LaTaO4 [I41/amd] by PBEsol (remark: doubtful) → harmonic average of the effective mass of holes over crystal directions 1.562 m0
Al6Te7Se [Pm, No. 6] by vdW-DF-cx (remark: doubtful: the average over energy may be far from the value at the Fermi level itself, and can even change the other way) → D(E) averaged from about 0.4 eV below to about 0.4 eV above EF 0.189 states/eV per atom
Zr4S5Te3 [Pm], on the lattice of Pt4S5Te3 by HSE06+D3(BJ) (remark: doubtful: a control may not isolate what it is meant to, or may not be quite as described) → D(E) averaged from about 0.4 eV below to about 0.4 eV above EF 0.117 states/eV per atom
V2Mo2SeTe7 [P3m1] by r2SCAN+rVV10 → net spin moment 0.16 μB/atom